Simulation summary

Q: What does r2SCAN give for Mn4AlSnGe in P3m1?
A: The net magnetic moment μ is 0.00 μ_B/atom.

Q: What does r2SCAN give for Nd<sub>2</sub>Mn<sub>2</sub>AlGeSi<sub>2</sub> in Amm2, no. 38 (remark: 4f moments left out)?
A: The net magnetic moment μ is 0.00 μ_B/atom.

Task: estimate the r2SCAN result for Mn<sub>2</sub>PtAl in Pmn2<sub>1</sub>, no. 31.
Answer: net magnetic moment μ 0.06 μ_B/atom

Q: What does r2SCAN give for LiMgGaAlPbBi in P-1?
A: The net magnetic moment μ is 0.00 μ_B/atom.

Q: What does r2SCAN+rVV10 give for WBi<sub>3</sub> in Pmma, no. 51?
A: The net magnetic moment μ is 0.00 μ_B/atom.

Q: What does r2SCAN give for Ga<sub>7</sub>Ge<sub>2</sub> in Amm2, no. 38?
A: The net magnetic moment μ is 0.00 μ_B/atom.

Q: What does r2SCAN give for AuBO2 in R-3c?
A: The net magnetic moment μ is 0.00 μ_B/atom.

Q: What does r2SCAN+U give for SrMnWO<sub>6</sub> in P-31c, no. 163 (remark: the magnetic order is undecided)?
A: The net magnetic moment μ is 0.00 μ_B/atom.

Task: estimate the r2SCAN+rVV10 result for Zn<sub>2</sub>C in Pn-3m, no. 224.
Answer: net magnetic moment μ 0.00 μ_B/atom

Q: What does r2SCAN give for Co<sub>2</sub>IrSn in P-3, no. 147 (remark: the magnetic order is undecided)?
A: The net magnetic moment μ is 0.94 μ_B/atom.

Q: What does r2SCAN+U give for LiCo(CO3)2 in R-3?
A: The net magnetic moment μ is 0.00 μ_B/atom.

Q: What does r2SCAN+rVV10 give for GeWTe<sub>3</sub> in P2/m, no. 10?
A: The net magnetic moment μ is 0.00 μ_B/atom.